Calculations on polar orthorhombic (Pca21) Hf0.5Zr0.5O2 with uncompensated vacancies on 1.56% of the O sites ((111) film at +2% biaxial strain, one quasi-random Hf16Zr16O63 cell, lowest unconstrained path found for polarization reversal in 32 formula units) with HSE06 on r2SCAN+rVV10 geometries (remark: the saddle is unconfirmed) yield a calculated bandgap energy (at the transition state) of 2.41 eV.
Calculations on polar orthorhombic (Pca21) Hf0.5Zr0.5O2 with La on 6.25% of the cation sites and Ta on 6.25% of the cation sites ((001) film at -2% biaxial strain, one quasi-random Hf14Zr14La2Ta2O64 cell, uniform polarization reversal through the tetragonal structure) with HSE06 on r2SCAN+rVV10 geometries yield a calculated bandgap energy (at the transition state) of 5.39 eV.
With r2SCAN+rVV10, we obtain for P21/c Hf0.5Zr0.5O2 with 6.25% of the cations replaced by Sn (in-plane cell vectors of the polar phase's (001) plane scaled by +2% biaxial strain, own orientation of lowest energy, one special quasi-random Hf15Zr15Sn2O64 cell) (remark: not checked against measurements) a calculated bandgap energy (counting any defect levels) of 4.13 eV.
With DFT-r2SCAN, we obtain for antipolar o-ZrO2 (Pbca) with 6.25% of cation sites occupied by Ca and 12.5% by Ta (no applied stress, one SQS realization with cell contents Zr26Ta4Ca2O64) (remark: not checked against measurements) a calculated bandgap energy (counting any defect levels) of 3.71 eV.
Calculations on Mg-Ti co-doped wurtzite GaN with 8.33% Mg and 8.33% Ti on the cation sites ((0001) film, ε_xx = ε_yy = +2%, single SQS cell (Ga40Mg4Ti4N48)) with HSE06 on r2SCAN+rVV10 geometries (remark: this method missed its lab check) yield a calculated bandgap energy (counting any defect levels) of 3.00 eV.
With HSE06 on r2SCAN+rVV10 geometries, we obtain for rutile TiO2 with 4 Sb for Ti and 1 Ti vacancy in 12 formula units (lowest arrangement found, stress-free, space group Pmm2) (remark: not checked against measurements; the rutile cell can't hold a distortion that may lower it) a calculated bandgap energy of 3.53 eV.
Calculations on a perovskite (BaZrO3)_8 cell with Nd occupying 2 of the Ba positions and 1 more left vacant (most stable configuration found, fully relaxed cell, orthorhombic Pmm2) with HSE06 on r2SCAN+rVV10 geometries (remark: not checked against measurements; 4f levels left out) yield a calculated bandgap energy of 5.06 eV.
Calculations on layered hexagonal GaN co-doped with 4.17 cat% Be and 4.17 cat% Sn, held flat (no applied stress, one SQS realization with cell contents Ga44Be2Sn2N48) with HSE06 on r2SCAN+rVV10 geometries (remark: this method missed its lab check) yield a calculated bandgap energy (counting any defect levels) of 2.56 eV.
With DFT (LDA), we obtain for a BaTiO3-based perovskite alloy with 1 Sc on the Ti sublattice and 1 F on the O sublattice per 8 formula units (most stable configuration found, cell and ions fully relaxed, Cm symmetry) (remark: not checked against measurements) a calculated bandgap energy of 2.00 eV.
With HSE06 on r2SCAN+rVV10 geometries, we obtain for wurtzite AlN with Ga on 12.5% of the cation sites and Lu on 12.5% of the cation sites (stress-free, one quasi-random Al36Ga6Lu6N48 cell, lowest unconstrained path found for polarization reversal in 48 formula units) a calculated bandgap energy (at the transition state) of 4.20 eV.
Calculations on cation-codoped polar orthorhombic Hf0.5Zr0.5O2 containing Ge (6.25% of cation sites) and Ti (6.25% of cation sites) (unstressed, one Hf14Zr14Ge2Ti2O64 SQS, uniform polarization inversion, polar → tetragonal → reversed polar) with HSE06 on r2SCAN+rVV10 geometries yield a calculated bandgap energy (at the transition state) of 4.76 eV.
Calculations on antipolar orthorhombic (Pbca) HfO2 with Sc on 6.25% of the cation sites and Mo on 3.12% of the cation sites (stress-free, one quasi-random Hf29Sc2MoO64 cell) with DFT (LDA) (remark: not checked against measurements) yield a calculated bandgap energy (counting any defect levels) of 1.91 eV.